β-copper monochloride, uniaxial [1-100] strain of +0.8% by DFT-PBE → mean transverse strain -0.305 %
Pb3Sn2Se2Te3 (I4mm), -3% uniaxial strain along [110] by DFT-PBE → mean transverse strain 0.431 %
WMoSe2Te2 (P3m1), -2.4% uniaxial strain along [1-100] by PBE+D3(BJ) → mean transverse strain 0.435 %
ScGa2AlO6 (No. 146), uniaxial [0001] strain of +1.2% by DFT-PBEsol → mean transverse strain -0.263 %
RuIn3 (No. 136), uniaxial [001] strain of -3% by DFT (r2SCAN) → mean transverse strain 0.955 %
ordered InAs0.5Sb0.5 (No. 156), uniaxial [0001] strain of +3% by DFT-PBE → mean transverse strain -0.582 %
ordered In0.25Ga0.75Se (No. 156), uniaxial [11-20] strain of +2.4% by PBE+D3(BJ) → mean transverse strain -0.612 %
Cd5HgZn2Se8 (P3m1), +2% uniaxial strain along [0001] by DFT-PBE → mean transverse strain -0.588 %
CuPt-type In0.5Al0.5P, uniaxial [11-20] strain of +1.5% by DFT-PBE → mean transverse strain -0.386 %
MgZn3SnO6 (No. 160), uniaxial [1-100] strain of -1% by DFT-PBE → mean transverse strain 0.396 %
Cs6OCl4 (R-3c), +2% uniaxial strain along [0001] by DFT-PBEsol → mean transverse strain -0.503 %
ordered In0.5Al0.5N (No. 156), uniaxial [1-100] strain of +1.5% by DFT-PBEsol → mean transverse strain -0.397 %
BaMnSb2 (No. 139), uniaxial [110] strain of +1% by DFT-PBEsol → mean transverse strain -0.274 %
TiVO4 (I-4m2), +0.5% uniaxial strain along [001] by DFT-PBE → mean transverse strain -0.141 %
ZrO2 (P42/nmc), +1% uniaxial strain along [110] by DFT-PBEsol → mean transverse strain -0.195 %
ordered Sc0.4In0.2Al0.4N (No. 139), uniaxial [001] strain of +1% by DFT-PBEsol → mean transverse strain -0.254 %
tetragonal tungsten silicide (No. 139), uniaxial [001] strain of -1.2% by DFT-PBE → mean transverse strain 0.216 %
ferroelectric LiTaO3 (R3c), -0.8% uniaxial strain along [0001] by DFT-PBEsol → mean transverse strain 0.238 %
SrCaO2 (P-6m2), +2% uniaxial strain along [1-100] by DFT-PBEsol → mean transverse strain -0.459 %
ordered ZnS0.6Se0.4 (No. 160), uniaxial [1-100] strain of +2.4% by DFT (LDA) → mean transverse strain -0.703 %
Y3InN4 (No. 166), uniaxial [0001] strain of -2.4% by DFT (r2SCAN) → mean transverse strain 0.524 %
TaVMoC2 (R3m), +1.5% uniaxial strain along [1-100] by DFT (r2SCAN) → mean transverse strain -0.378 %
KHgSb (No. 194), uniaxial [1-100] strain of -4.5% by DFT-PBEsol → mean transverse strain 1.814 %
Mn2AuZn (No. 123), uniaxial [110] strain of +1.5% by DFT-PBE (remark: not the ground state) → mean transverse strain -0.506 %